LDA run on tetragonal SrPdZnGe2 (100) surface in #119, 6.4 Å film (remark: doubtful: it includes the strain energy of another functional's geometry) finished: surface energy = 1.2 J/m2
LDA run on Ru2B3 in P63/mmc, Bi substituting for Ru, 1 in 16 finished: density of states within about 0.4 eV of the Fermi level = 0.311 states/eV per atom
PBEsol run on Ru2GeSi in Fm-3m, Fe substituting for Ru, 1 in 16 finished: density of states within about 0.4 eV of the Fermi level = 0.221 states/eV per atom
HSE06+D3(BJ) run on monoclinic Hf3Zr2S2Se8 in #8, freestanding sheet, 2 layers finished: ionization potential = 6.2 eV
RS-DDH run on rhombohedral Cs2InBiI6 in #148 finished: calculated widest gap near the Fermi level = 1.760 eV, calculated gap between filled and empty levels = 1.760 eV
HISS+SOC run on In2Ga2Se3Te, neutral Se vacancy (site 3 of 3) in a sheet, 32-atom cell finished: calculated widest gap near the Fermi level = 1.725 eV, calculated gap between filled and empty levels = 1.725 eV
HSE06 run on rhombohedral MgCd3STe3 (11-20) surface in #160, 8.9 Å film finished: ionization potential = 6.1 eV
PET-OMAD-S (machine-learned potential) run on monoclinic Zr2IrP in #11 finished: lowest optical phonon at the zone centre (negative if imaginary) = 94.60 cm⁻¹
PBEsol+D3(BJ) run on CuCNS in P63mc, Zn substituting for Cu, 1 in 8 (remark: doubtful: it includes the strain energy of another functional's geometry) finished: substitution energy = 1.3 eV
HSE06 run on tetragonal ScRhPtIn (100) surface in #119, 12.8 Å film finished: density of states within about 0.2 eV of the Fermi level = 0.328 states/eV per atom
mBEEF run on Ga2AlBP4 in P3m1, neutral Ga vacancy (site 1 of 2), 32-atom cell (remark: doubtful: the moment doesn't fit the electron count, so bands are partly filled on this k-mesh) finished: net spin moment of the cell = 1.186 μB, largest spin moment on one atom = 0.374 μB
r2SCAN run on monoclinic LiO in #12, Mg atom occupying a Li lattice site, 12.5% Mg finished: calculated gap between filled and empty levels = 1.417 eV
PBEsol run on rhombohedral InGa4AsSb4 (11-20) surface in #160, 4.3 Å film finished: ionization potential = 4.9 eV
r2SCAN run on Hf4GaC2Se in P-6m2 finished: density of states within about 0.4 eV of the Fermi level = 0.232 states/eV per atom
HSE06 run on hexagonal W2MoCrN4 in #187, neutral N vacancy (next to 3 Cr and 3 W), 32-atom cell finished: density of states within about 0.4 eV of the Fermi level = 0.326 states/eV per atom
HSE06 run on orthorhombic WPt2 (001) surface in #63, 4.5 Å film (remark: doubtful: it includes the strain energy of another functional's geometry) finished: surface energy = 2.1 J/m2
PBEsol run on VPd in P4/mmm finished: calculated band gap = 0.0 eV
PET-OMAD-S (machine-learned potential) run on trigonal CdHgZnTe3 in #156 finished: formation energy = -0.3 eV/atom
r2SCAN run on tetragonal Zn4S2SeTe in #115 finished: lattice constant a = 4.001 Å, lattice constant c = 11.22 Å
N12 run on monoclinic Sr2In3Bi2 (110) surface in #12, 14.2 Å film finished: density of states within about 0.2 eV of the Fermi level = 0.426 states/eV per atom
r2SCAN run on monoclinic In2GaAl2As5 (100) surface in #5, 4.6 Å film finished: mean distance to the nearest neighbour = 2.569 Å, distance between the film's outermost nuclei = 3.470 Å, shortest distance between two atoms = 2.481 Å
MACE-MPA-0 (machine-learned potential) run on trigonal Li2Mn2TiSe6 in #162 finished: bulk modulus = 42 GPa
HISS run on orthorhombic Sc3RhCo2Ge3 (010) surface in #38, 16.6 Å film finished: work function = 3.5 eV
HSE06 run on tetragonal TiCuSb (001) surface in #139, 6.7 Å film finished: density of states within about 0.2 eV of the Fermi level = 0.600 states/eV per atom